Task: estimate the r²SCAN+rVV10 result for the reaction Hf(NMe2)4 → HfC8H24N4(H)* (in which the surface's O-H bond parts, with what it took from the surface in brackets; Hf(NMe2)4 = tetrakis(dimethylamido)hafnium) at a full inhibitor layer of imidazole (bound by imidazole + OH* → C3H3N2* + H2O; 3.3 per nm²), less one molecule per cell, on amorphous HfO2 with 6.7 OH/nm² (supercell area of 1.19 nm²) (remark: not checked against measurements; one patch of a glass that a learned potential made).
Answer: energy of the adsorbed products relative to the separated reactants -2.14 eV